[r²SCAN] CuGeSbTe (R3m), on the lattice of CuGeAsTe (remark: without LO-TO splitting): ω_max(Γ) = 271 cm^-1